Computed values

Within DFT-HSE06, Ni2RhTa in P4/mmm, tetragonal is found to have an elastic constant C13 of 183.1 GPa, an elastic constant C33 of 367.8 GPa, an elastic constant C44 of 148.9 GPa, a Poisson's ratio (Hill average) of 0.292, a longitudinal speed of sound in a polycrystal of 5.692 km/s and a transverse speed of sound in a polycrystal of 3.084 km/s.
Within DFT-r2SCAN, BaHTeI in P63mc, hexagonal is found to have an elastic constant C13 of 8.98 GPa, an elastic constant C33 of 13.94 GPa, an elastic constant C44 of 8.61 GPa and a Poisson's ratio (Hill average) of 0.370.
Within DFT-r2SCAN, Ba2SrS3 in P-3m1 is found to have an elastic constant C13 of 32.86 GPa, an elastic constant C33 of 76.70 GPa, an elastic constant C44 of 36.07 GPa, a Poisson's ratio (Hill average) of 0.249, a longitudinal speed of sound in a polycrystal of 4.563 km/s and a transverse speed of sound in a polycrystal of 2.637 km/s.
CaPb4O5 in I4/m, tetragonal was studied in DFT-PBEsol, where its elastic constant C13 equals 45.74 GPa, its elastic constant C33 equals 115.5 GPa, its elastic constant C44 equals 32.46 GPa, its Poisson's ratio (Hill average) equals 0.278, its longitudinal speed of sound in a polycrystal equals 2.936 km/s and its transverse speed of sound in a polycrystal equals 1.629 km/s.
AlTiBr6 in R-3, rhombohedral was studied in DFT-PBEsol, where its elastic constant C13 equals 22.62 GPa, its elastic constant C33 equals 77.74 GPa, its elastic constant C44 equals 31.50 GPa, its largest spin moment on one atom equals 0.836 μB, its Poisson's ratio (Hill average) equals 0.195 and its longitudinal speed of sound in a polycrystal equals 3.795 km/s.
Within DFT-PBEsol, Cu2Ni3Co in P-3m1, trigonal is found to have an elastic constant C13 of 116.2 GPa, an elastic constant C33 of 375.9 GPa, an elastic constant C44 of 73.96 GPa, a largest spin moment on one atom of 1.702 μB, a Poisson's ratio (Hill average) of 0.311 and a longitudinal speed of sound in a polycrystal of 5.903 km/s.
hexagonal SnPt was studied in DFT-r2SCAN, where its elastic constant C13 equals 92.71 GPa, its elastic constant C33 equals 301.3 GPa, its elastic constant C44 equals 63.25 GPa, its Poisson's ratio (Hill average) equals 0.349, its longitudinal speed of sound in a polycrystal equals 4.044 km/s and its transverse speed of sound in a polycrystal equals 1.946 km/s.
Within DFT-PBEsol, VCr2CdO6 in R3, rhombohedral is found to have an elastic constant C13 of 148.1 GPa, an elastic constant C33 of 249.4 GPa, an elastic constant C44 of 77.48 GPa, a largest spin moment on one atom of 2.507 μB, a Poisson's ratio (Hill average) of 0.338 and a longitudinal speed of sound in a polycrystal of 7.165 km/s.